formula; symmetry; method; volume [Å³/atom]
ScCo4Au; F-43m; r2SCAN meta-GGA; 13